## Ga12Al6Sn (space group R-3m)
r²SCAN results
unscreened intraband plasma energy: 6.31 eV
smallest principal Drude plasma energy ħω_p: 6.23 eV
energy of the lowest plasmon mode: 14.20 eV
−ε′/ε″ (633 nm): 1.5
absorptance averaged over the solar spectrum in the opaque limit: 14 %
VLT (10 nm film): 10 %

## (NO2)2(S3O10) (space group Cc)
r2SCAN+rVV10 shifted to the HSE06 gap results
long-wavelength refractive index: 1.63
electronic part of the relative permittivity (εel): 2.64
refractive index n (λ = 589 nm): 1.65
zero-frequency electronic birefringence Δn(0): 0.239
589 nm birefringence: 0.253
Abbe number Vd: 43

## CsBiP2S6 (space group P21)
r2SCAN with spin–orbit coupling results
hole-band spin splitting: 15 meV
α (VB spin splitting): 0.09 eV Å
spin splitting of the conduction band: 60 meV
spin-splitting parameter α of the conduction band: 0.27 eV Å

## AgNi2IO6 (space group R3)
r2SCAN+U results
atomic volume: 11.6 Å³ per atom

## BaLaNpO6 (space group P-31c)
r2SCAN with spin–orbit coupling results
hole-band spin splitting: 0.00 meV
α (VB spin splitting): 0.00 eV Å
spin splitting of the conduction band: 0.00 meV
spin-splitting parameter α of the conduction band: 0.00 eV Å

## HgVBr3 (space group P-1)
r2SCAN+U+rVV10 results
magnetisation μ0M: 0.15 T
spin polarization ratio at the Fermi level: 70 %

## K3Np2ZrS6 (space group C2/m)
r2SCAN+rVV10 results
atomic volume: 25.4 Å³ per atom

## CaIn2SnO6 (space group R3)
r²SCAN results
formation energy: -2.14 eV per atom

## CaMgRu2Ge2 (space group P4mm)
r²SCAN results
PDOS(EF) of calcium 3d orbitals per eV per atom of Ca: 0.15
PDOS(EF) of ruthenium 4d orbitals per eV per atom of Ru: 0.72
PDOS(EF) of germanium 4s orbitals per eV per atom of Ge: 0.022
PDOS(EF) of germanium 4p orbitals per eV per atom of Ge: 0.27

## CaAgF3 (space group Cmmm)
r²SCAN results
Ca–F nearest-neighbor distance: 2.24 angstrom
Ag–F nearest-neighbor distance: 2.27 angstrom

## La5Y11O24 (space group P1)
r2SCAN shifted to the HSE06 gap results
direct-transition absorption onset at α = 1 × 10⁴ cm⁻¹: 5.31 eV
calculated offset of the absorption onset above the band gap: 0.22 eV
direct-transition absorption onset at α = 10 × 10⁴ cm⁻¹: 6.08 eV
589 nm absorption coefficient due to k-conserving transitions: 0.00 per μm
ideal solar conversion efficiency of a 0.5 micron thick PV cell without phonon-assisted absorption: 0.0 %

## CsPaN2 (space group R-3m)
r²SCAN results
2p-projected electron count per N site in the occupied bands: 3.9
VBM-referenced center of mass of the occupied N 2p partial DOS: -1.45 eV

## Na4LiNp3N8 (space group R-3m)
r2SCAN shifted to the HSE06 gap results
long-wavelength refractive index: 2.69
electronic part of the relative permittivity (εel): 7.23
refractive index n (λ = 589 nm): 3.22
zero-frequency electronic birefringence Δn(0): 0.734
589 nm birefringence: 1.209
direct-transition absorption onset at α = 1 × 10⁴ cm⁻¹: 2.03 eV

## ScAu2Al2 (space group P4/nmm)
r²SCAN results
ρ × λ (worst axis): 15.3 ×10⁻¹⁶ Ω m²

## La3IrO7 (space group Cmcm)
r²SCAN results
CBM effective mass: 3.70 mₑ

## K3LaBi2S6 (space group C2/m)
r2SCAN+rVV10 results
Vzz(La): 5.63 ×10²¹ V/m²
ηQ(La): 0.03
magnitude of CQ(La): 28.0 MHz
highest nuclear quadrupole resonance frequency of lanthanum: 6.00 MHz
Vzz(Bi): -0.81 ×10²¹ V/m²
ηQ(Bi): 0.08